First-principles data

| crystal | space group | system | theory | workfunction [eV] | measured |
|---|---|---|---|---|---|
| 4H hexagonal Ag | - | (0001) surface plane, 11.9 Å film | DFT (PBE) | 4.5 | Ag (fcc (A1), Fm-3m): work function 4.5 eV |
| MgSnO2 | P4/nmm | (100) surface plane, 4.7 Å film | PBE+D3 | 4.5 | - |
| MgLiAs | P4/nmm | (100) surface plane, 11.8 Å film | PBE+D3(BJ) | 3.6 | - |
| Ni2MgSn | Fm-3m | (110) surface, 10.8 Å film | DFT (PBEsol) | 4.2 | - |